First-principles data

Task: estimate the PBEsol+DMFT result for CoNiCu (P4mm).
Answer: calculated electronic band gap 0.00 eV

Task: estimate the PBEsol result for CdAlSbSe (R3m) (at the lattice parameters of CdAlSbS) (remark: without LO-TO splitting).
Answer: maximum zone-center phonon frequency (no LO-TO splitting) 360 cm^-1

Q: What does rVV10 give for SnB2O3Br2 (P31m)?
A: The ΔHf is -1.51 eV per atom.

Task: estimate the SevenNet-l3i5+D3(BJ) (machine-learned potential) result for Al7P5As2 (R3m).
Answer: lowest zone-center optical phonon frequency (negative if imaginary) 45.96 cm^-1

Task: estimate the PBEsol result for TiMo2 (Fmmm) (remark: without LO-TO splitting).
Answer: maximum zone-center phonon frequency (no LO-TO splitting) 244 cm^-1

Q: What does HSE06+D3 give for AlGaSnI6 (R3)?
A: The mean atomic volume is 43.3 Å3/atom.

Q: What does PBEsol give for Ba4Cd (P-1)?
A: The mean atomic volume is 48.7 Å3/atom.

Task: estimate the SevenNet-0 (machine-learned potential) result for CaZn3O4 (Amm2).
Answer: lowest zone-center optical phonon frequency (negative if imaginary) 51.03 cm^-1

Q: What does MACE-MPA-0 (machine-learned potential) give for TaNb5AsSb5 (Imm2)?
A: The ΔHf is -0.17 eV per atom.

Q: What does r2SCAN give for MgZn2S2Te (Imm2) (-2.4% uniaxial strain parallel to [100])?
A: The energy relative to the unstrained structure is 3.432 meV atom⁻¹ and the uniaxial stress σ (positive in tension) is -1.935 GPa.

Q: What does r2SCAN give for Ag4SiGeTe6 (Cm)?
A: The mean atomic volume is 31.0 Å3/atom.

Q: What does HSE06 give for Ti3O (R-3c) (at the lattice parameters of Zr3O)?
A: The calculated electronic band gap is 0.00 eV.

Q: What does GAM give for TiRh2Ni (P4/mmm) (remark: without LO-TO splitting)?
A: The maximum zone-center phonon frequency (no LO-TO splitting) is 256 cm^-1.

Q: What does HSE06 give for Sc2FeRu (P4/mmm)?
A: The calculated electronic band gap is 0.00 eV.

Task: estimate the r2SCAN result for GaGeO3 (P-31m) (remark: without LO-TO splitting).
Answer: maximum zone-center phonon frequency (no LO-TO splitting) 797 cm^-1

Task: estimate the vdW-DF-cx result for HfSnPtSeS5 (P1) (remark: doubtful).
Answer: electron effective mass 0.88 m_e

Task: estimate the SevenNet-0 (machine-learned potential) result for NbRh3In2 (P4/mmm) (remark: doubtful: it relaxed to a cell whose proportions differ from the given one's by over 8%).
Answer: lowest zone-center optical phonon frequency (negative if imaginary) 53.73 cm^-1

Task: estimate the r2SCAN result for CsInSe2 (I-4m2).
Answer: mean atomic volume 33.3 Å3/atom

Q: What does PBEsol give for Hg3PClI2 (Pm) (remark: without LO-TO splitting)?
A: The maximum zone-center phonon frequency (no LO-TO splitting) is 333 cm^-1.

Q: What does r²SCAN0 give for SrNbNO2 (I4cm) (+0.5% uniaxial strain parallel to [110])?
A: The mean atomic volume is 13.3 Å3/atom.

Q: What does OFR2 give for CaAlLaGa (F-43m)?
A: The mean atomic volume is 25.4 Å3/atom.

Task: estimate the HSEsol result for MgIr3 (Imm2) (-2.25% biaxial strain in the (001) plane, other dimensions held).
Answer: calculated electronic band gap 0.00 eV

Task: estimate the HSE06 result for YLu3Co4C4 (I-42m).
Answer: magnetization M 0.65 μB per atom

Q: What does HISS give for Zn2Sn2As3Sb (C2) (biaxially strained by -1.6% in the (001) plane)?
A: The calculated minimum direct band gap is 0.926 eV, the energy relative to the unstrained structure is 5.052 meV atom⁻¹ and the mean in-plane normal stress in the tension-positive convention is -1.935 GPa.